Computed values

optPBE-vdW run on AgLa₄Mg₃ (space group P4/mmm, tetragonal), neutral La vacancy (8-fold site), relative to the pure elements, supercell of 32 atoms (remark: doubtful: it includes the strain energy of another functional's geometry) finished: E_f = 1.55 eV
DFT-HSE06 run on AlGa₅InAs₇ (space group R3m, rhombohedral), neutral As vacancy (site 4 of 7), relative to the pure elements, supercell of 42 atoms (remark: doubtful: it includes the strain energy of another functional's geometry) finished: E_f = 3.71 eV
SevenNet-0 (machine-learned potential) run on CsRbCdHgSb2 (space group P3m1), neutral Rb vacancy, 24-atom cell, from the pure elements finished: E_f = 1.33 eV
DFT-r2SCAN run on Pt₃ScLa₂Si₄ (space group P4̄m2, tetragonal), neutral Sc-on-Pt antisite (4-fold site), relative to the pure elements, supercell of 30 atoms finished: E_f = 1.80 eV
DFT-r2SCAN run on double perovskite RuGdSr₂O₆, neutral Gd-on-Sr antisite, relative to the pure elements, supercell of 40 atoms (remark: not the ground state; doubtful: it includes the strain energy of another functional's geometry) finished: E_f = -1.43 eV
MS1 run on AuNi₃La₂As₄ (space group P4̄m2, tetragonal), neutral H at an interstitial site, relative to the pure elements, supercell of 30 atoms (remark: doubtful: it includes the strain energy of another functional's geometry) finished: E_f = 0.24 eV
DFT-PBEsol run on PtIr₅Hf₂ (space group Pbam, orthorhombic), neutral Ir vacancy (site 1 of 3), relative to the pure elements, supercell of 32 atoms finished: E_f = 2.94 eV
MACE-MPA-0 (machine-learned potential) run on LiCsI₂ (space group P4/nmm, tetragonal), neutral I vacancy (6-fold site), relative to the pure elements, supercell of 64 atoms finished: E_f = 2.69 eV
r2SCAN+D3(BJ)-ATM run on CaSrSSe (space group R3m, rhombohedral), neutral Se vacancy, relative to the pure elements, supercell of 28 atoms finished: E_f = 5.28 eV
r2SCAN-L run on Ge₄Si₃ (space group Cm, monoclinic), neutral Si vacancy (site 4 of 6), supercell size: 42 atoms, chemical potential limit: Ge-rich (remark: doubtful: it includes the strain energy of another functional's geometry) finished: E_f = 2.87 eV
r2SCAN+rVV10 run on Sc2CS (space group R-3m), neutral Sc vacancy, 28-atom cell, from the pure elements (remark: doubtful: it includes the strain energy of another functional's geometry) finished: E_f = 7.99 eV
DFT-HSE06 run on Al₅ScN₆ (space group P4̄m2, tetragonal), neutral N vacancy (site 2 of 3), relative to the pure elements, supercell of 48 atoms (remark: doubtful: it includes the strain energy of another functional's geometry) finished: E_f = 5.82 eV
DFT-PBEsol run on Sn₂BaGe₂ (space group I4/mmm, tetragonal), neutral C at an interstitial site, relative to the pure elements, supercell of 25 atoms finished: E_f = 2.66 eV
DFT-PBEsol run on Zn₄CuMg₅ (space group P4/mmm, tetragonal), neutral Mg-on-Zn antisite (14-fold site), relative to the pure elements, supercell of 40 atoms finished: E_f = 0.30 eV
PBEsol+D3 run on In7P5Sb2 (space group P1), neutral H interstitial, 28-atom cell, from the pure elements (remark: doubtful: it includes the strain energy of another functional's geometry) finished: E_f = 1.15 eV
DFT-PBEsol run on Ga₂PdPtCa (space group I4̄m2, tetragonal), neutral Pd vacancy, relative to the pure elements, supercell of 25 atoms finished: E_f = 1.35 eV